DFT results

Compound  Symmetry  Method  Remark  Result
RbNbS3  Amm2  PET-OMAD-S (machine-learned potential)  -  bulk modulus 44 GPa
ordered Al0.25In0.75P  Pm-3m  LDA  -  volume 19.1 Å³ per atom
GeTiO4  Cc  G0W0+BSE  doubtful: the step to a band edge, which was taken from another method's bands, may not hold here  energy of the lowest bright exciton 5.244 eV
IrCuAl2  Fm-3m  vdW-DF3-opt2  -  lowest optical phonon at the zone centre (negative if imaginary) 116.9 cm⁻¹